1. Sc2MgAg2Au2In (P-4m2): DFT (r2SCAN) states at the Fermi level per eV per atom of its element (Sc 3d) 1.03, states at the Fermi level per eV per atom of its element (Ag 4d) 0.056, states at the Fermi level per eV per atom of its element (Au 5d) 0.076, states at the Fermi level per eV per atom of its element (In 5s) 0.031, states at the Fermi level per eV per atom of its element (In 5p) 0.35
2. hexagonal Al₃Ni₂Th (P6/mmm): DFT (r2SCAN) states at the Fermi level per eV per atom of its element (Th 6d) 0.49, states at the Fermi level per eV per atom of its element (Th 5f) 0.20, states at the Fermi level per eV per atom of its element (Ni 3d) 0.39, states at the Fermi level per eV per atom of its element (Al 3p) 0.27
3. tetragonal Ir₅MoV₄ (P4/mmm): DFT (r2SCAN) states at the Fermi level per eV per atom of its element (V 3d) 1.13, states at the Fermi level per eV per atom of its element (Mo 4d) 0.64, states at the Fermi level per eV per atom of its element (Ir 5d) 0.36
4. rhombohedral Cr₂P₃O₁₂ (R3̄): r2SCAN+U states at the Fermi level per eV per atom of its element (Cr 3d) 0.81, states at the Fermi level per eV per atom of its element (P 3p) 0.012, states at the Fermi level per eV per atom of its element (O 2p) 0.22
5. YCoIn4 (Cmcm): DFT (r2SCAN) states at the Fermi level per eV per atom of its element (Y 4d) 0.37, states at the Fermi level per eV per atom of its element (Co 3d) 0.78, states at the Fermi level per eV per atom of its element (In 5s) 0.042, states at the Fermi level per eV per atom of its element (In 5p) 0.19
6. Ca2Pt3CuAs4 (P-4m2): DFT (r2SCAN) states at the Fermi level per eV per atom of its element (Ca 3d) 0.14, states at the Fermi level per eV per atom of its element (Pt 5d) 0.23, states at the Fermi level per eV per atom of its element (Cu 3d) 0.11, states at the Fermi level per eV per atom of its element (As 4s) 0.037, states at the Fermi level per eV per atom of its element (As 4p) 0.26
7. MoRh4Pt3 (I4/mmm): DFT (r2SCAN) states at the Fermi level per eV per atom of its element (Mo 4d) 0.63, states at the Fermi level per eV per atom of its element (Rh 4d) 1.01, states at the Fermi level per eV per atom of its element (Pt 5d) 0.67
8. monoclinic Fe₅Zr₂SiB₂ (Pm): DFT (r2SCAN) states at the Fermi level per eV per atom of its element (Zr 4d) 0.19, states at the Fermi level per eV per atom of its element (Fe 3d) 0.59, states at the Fermi level per eV per atom of its element (Si 3p) 0.052, states at the Fermi level per eV per atom of its element (B 2p) 0.075
9. CeMg2P2 (P-3m1): DFT (r2SCAN) states at the Fermi level per eV per atom of its element (Ce 5d) 0.94, states at the Fermi level per eV per atom of its element (Ce 4f) 0.68, states at the Fermi level per eV per atom of its element (P 3p) 0.076
10. hexagonal Sn₂Ir₃Sr (P6/mmm): DFT (r2SCAN) states at the Fermi level per eV per atom of its element (Sr 4d) 0.15, states at the Fermi level per eV per atom of its element (Ir 5d) 0.48, states at the Fermi level per eV per atom of its element (Sn 5s) 0.033, states at the Fermi level per eV per atom of its element (Sn 5p) 0.26
11. CaPd4ZnGa2 (R-3m): DFT (r2SCAN) states at the Fermi level per eV per atom of its element (Ca 3d) 0.32, states at the Fermi level per eV per atom of its element (Pd 4d) 0.20, states at the Fermi level per eV per atom of its element (Zn 3d) 0.009, states at the Fermi level per eV per atom of its element (Ga 4s) 0.074, states at the Fermi level per eV per atom of its element (Ga 4p) 0.46
12. monoclinic PaLa₂Na₃Se₆ (C2/m): r2SCAN+rVV10 states at the Fermi level per eV per atom of its element (La 5d) 0.80, states at the Fermi level per eV per atom of its element (La 4f) 0.085, states at the Fermi level per eV per atom of its element (Pa 6d) 0.52, states at the Fermi level per eV per atom of its element (Pa 5f) 2.64, states at the Fermi level per eV per atom of its element (Se 4p) 0.062